[r2SCAN meta-GGA] La3Ru (space group Pnma): reflectivity (450 nm) = 56 %, reflectivity (550 nm) = 58 %, reflectivity (633 nm) = 58 %, reflectivity (650 nm) = 59 %
[r2SCAN+rVV10] Ba2Pd3AgSb4 (space group P-4m2): reflectivity (450 nm) = 32 %, reflectivity (550 nm) = 33 %, reflectivity (633 nm) = 51 %, reflectivity (650 nm) = 52 %
[r2SCAN meta-GGA] RuO2 (space group Pa-3): reflectivity (450 nm) = 19 %, reflectivity (550 nm) = 41 %, reflectivity (633 nm) = 57 %, reflectivity (650 nm) = 59 %
[r2SCAN meta-GGA] CaHgSn (space group P63/mmc): reflectivity (450 nm) = 50 %, reflectivity (550 nm) = 66 %, reflectivity (633 nm) = 66 %, reflectivity (650 nm) = 65 %
[r2SCAN meta-GGA] TiNbCu2Ge4 (space group P4mm): reflectivity (450 nm) = 53 %, reflectivity (550 nm) = 55 %, reflectivity (633 nm) = 57 %, reflectivity (650 nm) = 58 %
[r2SCAN meta-GGA] Ti3NS3 (space group P21/m): reflectivity (450 nm) = 33 %, reflectivity (550 nm) = 42 %, reflectivity (633 nm) = 46 %, reflectivity (650 nm) = 46 %
[r2SCAN meta-GGA] Co2SnP (space group Pmmn): reflectivity (450 nm) = 41 %, reflectivity (550 nm) = 45 %, reflectivity (633 nm) = 51 %, reflectivity (650 nm) = 52 %
[r2SCAN meta-GGA] Sc2RuPt3Si4 (space group P-4m2): reflectivity (450 nm) = 47 %, reflectivity (550 nm) = 51 %, reflectivity (633 nm) = 51 %, reflectivity (650 nm) = 51 %
[r2SCAN meta-GGA] Y2Pt4AuGe3 (space group P-4m2): reflectivity (450 nm) = 42 %, reflectivity (550 nm) = 40 %, reflectivity (633 nm) = 51 %, reflectivity (650 nm) = 55 %
[r2SCAN meta-GGA] Ta6NbPd (space group Cmmm): reflectivity (450 nm) = 56 %, reflectivity (550 nm) = 63 %, reflectivity (633 nm) = 68 %, reflectivity (650 nm) = 68 %
[r2SCAN meta-GGA] CaIrPtGa2 (space group P4/nmm): reflectivity (450 nm) = 53 %, reflectivity (550 nm) = 61 %, reflectivity (633 nm) = 64 %, reflectivity (650 nm) = 64 %
[r2SCAN meta-GGA] ScRuPdAl (space group Pmmm): reflectivity (450 nm) = 46 %, reflectivity (550 nm) = 53 %, reflectivity (633 nm) = 53 %, reflectivity (650 nm) = 53 %
[r2SCAN meta-GGA] BaMg2Pt2 (space group I4/mmm): reflectivity (450 nm) = 46 %, reflectivity (550 nm) = 47 %, reflectivity (633 nm) = 45 %, reflectivity (650 nm) = 45 %
[r2SCAN meta-GGA] LaAu9Ga3 (space group C2/m): reflectivity (450 nm) = 56 %, reflectivity (550 nm) = 64 %, reflectivity (633 nm) = 70 %, reflectivity (650 nm) = 71 %
[r2SCAN meta-GGA] YRh2Ge2 (space group P4/nmm): reflectivity (450 nm) = 46 %, reflectivity (550 nm) = 47 %, reflectivity (633 nm) = 58 %, reflectivity (650 nm) = 57 %
[r2SCAN meta-GGA] TiNi9In2 (space group P4/mmm): reflectivity (450 nm) = 59 %, reflectivity (550 nm) = 62 %, reflectivity (633 nm) = 68 %, reflectivity (650 nm) = 69 %
[r2SCAN meta-GGA] Sc3Rh4In (space group R-3m): reflectivity (450 nm) = 35 %, reflectivity (550 nm) = 42 %, reflectivity (633 nm) = 52 %, reflectivity (650 nm) = 54 %
[r2SCAN+rVV10] La2YTe4 (space group Imma): reflectivity (450 nm) = 28 %, reflectivity (550 nm) = 30 %, reflectivity (633 nm) = 25 %, reflectivity (650 nm) = 24 %
[r2SCAN meta-GGA] Ca3Zn2Ga9 (space group Immm): reflectivity (450 nm) = 64 %, reflectivity (550 nm) = 65 %, reflectivity (633 nm) = 61 %, reflectivity (650 nm) = 60 %
[r2SCAN meta-GGA] Y4AlSe2S (space group P2/m): reflectivity (450 nm) = 33 %, reflectivity (550 nm) = 37 %, reflectivity (633 nm) = 42 %, reflectivity (650 nm) = 43 %
[r2SCAN meta-GGA] Pa3Hg (space group P4/mmm): reflectivity (450 nm) = 64 %, reflectivity (550 nm) = 67 %, reflectivity (633 nm) = 68 %, reflectivity (650 nm) = 68 %
[r2SCAN meta-GGA] Co8Zn (space group I4/mmm): reflectivity (450 nm) = 56 %, reflectivity (550 nm) = 63 %, reflectivity (633 nm) = 67 %, reflectivity (650 nm) = 68 %
[r2SCAN meta-GGA] Cu2Au4Zn5 (space group P2/m): reflectivity (450 nm) = 64 %, reflectivity (550 nm) = 68 %, reflectivity (633 nm) = 66 %, reflectivity (650 nm) = 66 %
[r2SCAN+rVV10] La5PtSe4 (space group I4/mmm): reflectivity (450 nm) = 19 %, reflectivity (550 nm) = 18 %, reflectivity (633 nm) = 27 %, reflectivity (650 nm) = 32 %